SiH₃(ads) on Rh(111) with an initial acetylacetonate coverage of 1.3 per nm², 1.57 nm² cell, acac: acetylacetonate | rev-vdW-DF2 (remark: this method missed its lab check on clean surfaces; a bond is so stretched that an adsorbate may be little more than its pieces; an adsorbed state may be short-lived) | formation energy ΔE_f with respect to gaseous SiH₄ and H₂: -2.18 eV